* orthorhombic Mn2NiNaO6 (space group Cmcm): r²SCAN calculated electronic band gap 0.9 eV
* rhombohedral Pt9B (space group R3m): GGA-PBE magnetic moment per atom 0.0 μ_B/atom